Computed values

Crystal & Case & Functional & Remark & Result \\
\hline
B1 MgO with 5 substitutional Be on the Mg sublattice per 16-formula-unit supercell & one quasi-random cell, stress-free, space group P1, pseudocubic axes a ≤ b ≤ c, single domain at 0 K and fixed strain & r²SCAN+rVV10 with PBEsol's Born charges and ε∞ & not checked against measurements; r2SCAN+rVV10 misses the rise in permittivity seen in real (Be,Mg)O films & ΔD/(ε0 ΔE) along a between E = ±1 MV/cm 14.0; field-induced polarization along a at 1 MV/cm (stiffer sense) 1.08 μC cm⁻²; volumetric energy density on charging to 1 MV cm⁻¹ in the dielectrically stiffer sense along a 0.52 J/cm³; field-induced polarization along a at 1 MV/cm (softer sense) 1.22 μC cm⁻²; stored energy density at 1 MV/cm along a (softer field polarity) 0.63 J/cm³ \\
rutile TiO2 with 2 Ti replaced by Ge in a supercell of 8 formula units & one quasi-random cell, stress-free & PBEsol & not checked against measurements & E_form from 0.75 rutile-type TiO2 + 0.25 rutile-type GeO2 57.9 meV per formula unit \\
free-standing (100)-cut membrane of rutile-structured TiO2 (P42/mnm) comprising 6 cationic layers & 2×2 cell, with 3 HCl taken up on each face per 54 Å² cell & r²SCAN+rVV10 & not checked against measurements; sensitive to the arrangement of H; the k-mesh can miss a band edge & electron affinity Eea of the termination with the higher vacuum energy, using the bulk conduction band edge 5.94 eV; depth of the bulk conduction band minimum below vacuum on the lower-vacuum-level side 5.87 eV \\
gaseous BH2(OH2)⁺ & singlet, cation of: aquadihydridoboron & ωB97X-D3(BJ) & - & boron–hydrogen distance (centre to ligand) 1.179 angstrom; B–O interatomic distance 1.454 angstrom; θ(H–B–H) 133 degrees; H-B-O bond angle 113 degrees \\
reaction Co(EtCp)2* → Co(cyclo[C(CHCH3)CHCHCHCH])(EtCp)* + H* on Al/Co-terminated CoAl(110) & - & rev-vdW-DF2 & this method puts whole depositions too far uphill & reaction energy E_rxn, non-interacting separate adsorbates -0.79 eV \\
unfunctionalized TiN(100) & ordered monolayer of the phosphonic acid C10H6F17O3P (R-PO(OH)2 → RPO3H* + ½ H2, R = 1H,1H,2H,2H-perfluorodecyl), 2.8 molecules per nm², 1 per cell & BEEF-vdW on rev-vdW-DF2 geometries & this kind of calculation missed its lab check; such changes were mostly too negative & work function change upon coating 1.12 eV \\
CsCl-type RhAl(110) / one sheet of graphene / CsCl-type RhAl(110) junction & listed from the bottom up, matched at 5:12:5 surface cells, strained by up to 0.6%, each crystal's close-packed rows turned from the last one's by 5° then 5°, taking the sheet's zigzag rows & LAK + Landauer transport & the same calculation in r2SCAN missed its lab check on sharp joins of pure metals; an idealized interface & area-specific resistance 125 fΩ m²; average electron reflection coefficient 98.1 %; area-normalized Landauer conductance 0.007820 ×10¹⁵ S/m² \\
the first intermediate in the aqueous cleavage of the Si-O bond of Si(OSiH3)F2-OSiH3 (a cluster model of SiO2) by NH2O⁻ & 3 further explicit waters, etchant at 1 mol/L, associative path; at this point: adduct & B3LYP-D4/C-PCM & - & distance between the central Si and the leaving O 1.680 angstrom \\